First-principles data

RbBiOsO6 (space group P312) by r²SCAN → m_e* (DOS) 10 m_e, N_c at 300 K 8.5e+20 cm⁻³, gap to the next-higher conduction band 0.00 eV, hole effective mass 1.3 m_e, valence-band density-of-states effective mass 4.0 m_e, effective DOS N_v (T = 300 K) 2e+20 cm⁻³
HgSnPo (space group P4/nmm) by r²SCAN+rVV10 → ε_1 at 633 nm -6.1, imaginary relative permittivity (2nk) at 633 nm 32
BaSr2As2O8 (space group R-3m, No. 166) by r²SCAN shifted to the HSE06 gap → zero-frequency electronic refractive index 1.78, optical dielectric constant 3.16, 589 nm refractive index 1.80, optical anisotropy Δn in the long-wavelength limit 0.013, Δn at 589 nm 0.013, Abbe number V_d 56
AgZn6Al3 (space group P-3m1) by r²SCAN → mean Bader effective charge Q_B of Ag -0.18 e, mean Bader effective charge Q_B of Zn -0.24 e, mean Bader effective charge Q_B of Al 0.54 e
Re2Yb5O12 (space group C2/m, No. 12) by r²SCAN → magnitude of the Yb spin magnetic moment with spin-orbit coupling 0.72 μB, net spin magnetisation including spin-orbit coupling 3.54 μB per formula unit
Ag2VO2(AsO4) (space group P-1) by GW (G0W0 from r²SCAN) → computed direct gap E_g^dir 3.20 eV, VBM quasiparticle weight Z 0.74, Z_CBM 0.71, computed energy gap including spin-orbit interaction 3.13 eV, computed minimum direct band gap with spin-orbit coupling 3.17 eV
C10H11NO3S (space group P-1) by r²SCAN+rVV10 → 2p orbital population per C atom (occupied states) 2.9, DOS-weighted average of E − E_VBM over occupied C 2p states -4.98 eV, 1s orbital population per H atom (occupied states) 0.7, DOS-weighted average of E − E_VBM over occupied H 1s states -5.43 eV, 2p orbital population per O atom (occupied states) 4.7, DOS-weighted average of E − E_VBM over occupied O 2p states -3.82 eV
BiTb2Na3S6 (space group C2/m, No. 12) by r²SCAN → nearest-neighbour Tb–S distance 2.76 Å, nearest-neighbour Bi–S distance 2.82 Å, nearest-neighbour Na–S distance 2.89 Å
Ga3FeSc2 (space group P6_3/mmc, No. 194) by r²SCAN → enthalpy of formation -0.51 eV per atom
Sc4Rh3Pt (space group R-3m) by r²SCAN → Im ε_inter at ħω = 0.5 eV 64, Im ε_inter at ħω = 0.75 eV 25, Im ε_inter at ħω = 1 eV 21, Im ε_inter at ħω = 1.25 eV 15, Im ε_inter at ħω = 1.5 eV 14, Im ε_inter at ħω = 2 eV 8.8
Be12Au (space group I4/mmm, No. 139) by r²SCAN (remark: elastically unstable) → crystal density 4.44 g/cm^3
TcUS3 (space group Pnma, No. 62) by r²SCAN → average Bader volume of U 18.2 Å^3, average Bader volume of Tc 14.2 Å^3, average Bader volume of S 19.9 Å^3
Rb3CeP2S8 (space group P21) by r²SCAN+rVV10 → valence band edge splitting ΔE_v between spin channels 1.00 eV, absolute difference between majority- and minority-spin CBM energies 0.37 eV
AlCuCa (space group Pbcm, No. 57) by r²SCAN → mean Bader effective charge Q_B of Ca 1.29 e, mean Bader effective charge Q_B of Cu -1.61 e, mean Bader effective charge Q_B of Al 0.32 e
UKRb2Te4 (space group P2/m, No. 10) by r²SCAN+rVV10 → hole effective mass along the b axis 1.2 m_e, hole eff. mass (5° from ab-plane normal) 1.2 m_e, effective mass of holes at 5° to the a-axis 1.8 m_e
AlPd5V (space group P4/mmm, No. 123) by r²SCAN → C11 237 GPa, C12 122 GPa, C13 131 GPa, C33 221 GPa, C44 85.6 GPa, C66 91.8 GPa